Computed values

r2SCAN+rVV10 predicts that HfS2 [P-3m1] (1T polytype, in shear on (0001) along [-1100], other stresses relaxed) (remark: the indices depend on the axes' setting, which may be turned 180° about c from the usual one) has a separation of the hafnium–sulfur neighbours most extended by the load when sheared to 14% strain of 2.541 Å and a separation of the hafnium–sulfur neighbours most extended by the load when sheared to 17.5% strain of 2.541 Å.